DFT results

HSE06 ΔSCF on r2SCAN+rVV10 geometries gives a surface Si atom (bonded to 3 Si, and to Mn of the adsorbate; 0.1 Å above the adsorbate-free surface's top heavy atom) beside the adsorbed product of the step Si-H* + Mn(EtCp)2 → Si-Mn(EtCp)* + EtCpH on dimerized Si(100) (2×1) with a monolayer of H, one on each dimer atom (adsorption density 0.85 nm⁻²) (remark: its lab check passed, but had no case like this; the product may have lower forms) an E_B(Si 2p3/2) (adsorbate-free surface E_vac = 0, calibrated to one experimental line) of 103.63 eV and a Si 2p3/2 BE shift from the substrate signal of -0.28 eV.